With transition-state theory on optB88-vdW//r2SCAN+rVV10, we obtain for the reaction [C5H7O2]* + HfCpCl3 → Cl* + [C5H7O2]Hf(C5H5)Cl2 (HfCpCl3 = trichloro(cyclopentadienyl)hafnium) at a full inhibitor layer of acetylacetone (enol) (bound by Hacac + NH2* → C5H7O2* + NH3; 3.4 per nm²) on amorphous Si$_3$N$_4$ with surface densities of 4.3 NH$_2$ and 4.3 NH per nm² (surface cell area 1.16 nm², p = 10 Pa) (remark: not checked against measurements; from a constrained structure, not a true saddle; its edge-sharing tetrahedra may be unusually reactive; one patch of a glass that a learned potential made; the slab has a lower form; with estimated vibrations) a Arrhenius activation energy of the reaction from the adsorbed state (250 °C) of 4.43 eV, a log10 of the rate constant of the reaction from the adsorbed state in s⁻¹ (250 °C) of -29.6 and a log10 of the reaction probability per collision (250 °C) of -38.7.
With transition-state theory on r2SCAN+rVV10, we obtain for the reaction O-H* + AlMe2(OiPr) → O-AlMe2* + iPrOH (AlMe2(OiPr) = isopropoxodimethylaluminium) at a full inhibitor layer of (dimethylamino)trimethylsilane (bound by SiMe3(NMe2) + H* → SiC3H9* + C2H7N; 2.8 per nm²) on a-SiO$_2$ (4.1 OH/nm²) (surface cell area 1.45 nm², p = 10 Pa) (remark: not checked against measurements; one patch of a glass that a learned potential made; the slab has a lower form; with estimated vibrations) a Arrhenius activation energy of the reaction from the adsorbed state (250 °C) of 0.65 eV, a log10 of the prefactor of the reaction from the adsorbed state in s⁻¹ (250 °C) of 9.0, a log10 of the rate constant of the reaction from the adsorbed state in s⁻¹ (250 °C) of 2.8, a log10 of the reverse rate constant in s⁻¹ (250 °C) of 5.1 and a log10 of the reaction probability per collision (250 °C) of -9.5.
With transition-state theory on r2SCAN+rVV10, we obtain for the reaction HfCp(NMe2)3 → C11H22HfN3* + H* (by C-H scission; HfCp(NMe2)3 = (cyclopentadienyl)tris(dimethylamido)hafnium) at a full inhibitor layer of pivalic acid (bound by tBuCOOH → C5H9O2* + ½ H2; 3.8 per nm²) on bare ruthenium(0001) (surface cell area 1.57 nm², p = 10 Pa) (remark: not checked against measurements; with estimated vibrations) a Arrhenius activation energy of the reaction from the adsorbed state (250 °C) of 1.84 eV, a log10 of the prefactor of the reaction from the adsorbed state in s⁻¹ (250 °C) of 8.4, a log10 of the rate constant of the reaction from the adsorbed state in s⁻¹ (250 °C) of -9.4 and a log10 of the reaction probability per collision (250 °C) of -23.4.
Calculations on the reaction MoCl5 → MoCl4* + Cl* at a full inhibitor layer of 1-hexyne (bound by BuCCH → C6H9* + ½ H2; 5.4 per nm²), less one molecule per cell, on bare W(110) (1.48 nm² cell, gas at 10 Pa) with transition-state theory on r2SCAN+rVV10 (remark: not checked against measurements; an unconfirmed saddle; other bonds change too; the adsorbed precursor is ionized, so this holds only at about one per cell; the inhibitors move aside, over an unknown barrier; the top may be a constrained point on the way into the layer; with estimated vibrations) yield a Arrhenius activation energy of the reaction from the adsorbed state (400 °C) of 0.45 eV, a log10 of the prefactor of the reaction from the adsorbed state in s⁻¹ (400 °C) of 11.4, a log10 of the rate constant of the reaction from the adsorbed state in s⁻¹ (400 °C) of 8.0 and a log10 of the forward rate per site in s⁻¹, ignoring the reverse reaction (400 °C) of 3.8.
Calculations on the reaction [C6H6N]* + Mo(CO)6 → [C6H6N]Mo(CO)5* + CO at a full inhibitor layer of aniline (bound by aniline + OH* → C6H6N* + H2O; 4.5 per nm²) on amorphous Al2O3 with 7.2 OH per nm² (1.11 nm² cell, gas at 10 Pa) with transition-state theory on rev-vdW-DF2//r2SCAN+rVV10 (remark: not checked against measurements; from a constrained structure, not a true saddle; one patch of a glass that a learned potential made; the slab has a lower form; with estimated vibrations) yield a Arrhenius activation energy of the reaction from the adsorbed state (250 °C) of 6.16 eV, a log10 of the rate constant of the reaction from the adsorbed state in s⁻¹ (250 °C) of -47.1 and a log10 of the reaction probability per collision (250 °C) of -61.9.
With transition-state theory on optB88-vdW//r2SCAN+rVV10, we obtain for the reaction CoCp(CO)2 → Co(CO)2* + C5H5* (CoCp(CO)2 = dicarbonyl(cyclopentadienyl)cobalt) on bare TiN(100) (1.16 nm² cell, gas at 10 Pa) (remark: r2SCAN+rVV10 missed its lab check on sticking probabilities; a higher saddle may lie on the way; a lower path may exist; the adsorbed molecule has a nearly broken bond; the saddle may be that of another motion) a Arrhenius activation energy of the reaction from the adsorbed state (250 °C) of 1.09 eV, a log10 of the rate constant of the reaction from the adsorbed state in s⁻¹ (250 °C) of 2.0 and a log10 of the forward rate per site in s⁻¹, ignoring the reverse reaction (250 °C) of 1.9.